Calculated properties

Si (Fd-3m), cleavage fracture on a (111) plane decorated with N_Si substitutional defects, 1.95 N atoms/nm² (1 per 4 primitive surface cells), charge-neutral supercell, cleaved between atomic layers 2.36 Å apart; r2SCAN (remark: on a k-mesh that may miss the band edges); calculated energy gap E_g with the separation across the cleavage plane rigidly increased by 2.2 Å: 0.00 eV